DFT results

TASK run on O interstitial near the amorphous Al2O3/bixbyite In2O3(001) interface, 0.4 Å into the amorphous Al2O3 from interface 2, bonded to 2 Al + 1 In at charge +2, bonded to 4 Al at charge -2 (remark: one site in one model; one charge is only metastable; the defect moves or rebonds away from this site; its depth differs with its charge; a lower state of another sort isn't counted; the same calculation in HSE06 missed its lab check) finished: E(+2/+1) − EV in bixbyite In2O3 = -0.72 eV